Computed values

Formula	System	Functional	Remark	Lowest single-hop barrier (charge +1, the proton moves to another O) [eV]
hydrogen interstitial in melt-quenched amorphous InGaZnO4 (3 K/ps)	averaged over sites	DD-PBE0	a learned potential made the glass; not checked against measurements	0.68